formula & symmetry & system & functional & result \\
\hline
F8MgSrZn2(100) surface & Cmmm & 10.1 Å film & r²SCAN & conduction band minimum below the vacuum level 4.26 eV \\
Pd3Se & I-4 & - & PBEsol & E_f -0.17 eV/atom \\
HgIn4P4S & R3m & - & HLE17 & electron band mass 0.07 mₑ \\
In3Mg3Rh & P6_3/mmc & point defect Ga_In, 1 in 12 & r²SCAN & substitutional energy 0.14 eV \\